Simulation summary

Task: estimate the PET-MAD-S 1.6 (machine-learned potential) result for the (100) surface of RbLi2F3 (I4/mmm) (7.7 Å film).
Answer: surface formation energy 0.51 J/m^2

Task: estimate the PET-OMat-S (machine-learned potential) result for the (010) surface of ZrTiMo2C4 (C2/m) (7.7 Å film).
Answer: surface formation energy 2.67 J/m^2